r2SCAN meta-GGA gives the point defect Be_Zr in monoclinic ZrO2 (charge 0) (remark: metastable, as the same atoms form a lower defect) a Bader charge of one Zr atom 3.1 Å from the defect center of 2.65 e, a Bader charge of one Zr atom 3.2 Å from the defect center of 2.66 e, a mean Bader charge on 2 O atoms at 3.4 Å from the defect centre of -1.29 e, a Bader charge of one O atom 3.5 Å from the defect center of -1.30 e, a mean Bader charge on 2 Zr atoms at 3.6 Å from the defect centre of 2.66 e and a Bader charge of one Zr atom 3.7 Å from the defect center of 2.66 e. r2SCAN on r2SCAN+rVV10 geometries gives a Zr atom (in a molecule with no bond to the surface; bonded to 4 N) of intact adsorbed Zr(NMe2)4 on α-cristobalite SiO2(101) with 4.9 single silanols per nm² (coverage 0.61 per nm²) (remark: at best metastable, as a reacted form is lower) a net Bader charge of the zirconium atom in the ground state of 2.33 e, a final-state Bader charge of Zr, including the core-hole charge of 2.22 e and a change in adsorbate Bader electron population from the ground state to the core-hole state (overestimates electron transfer) of 0.08.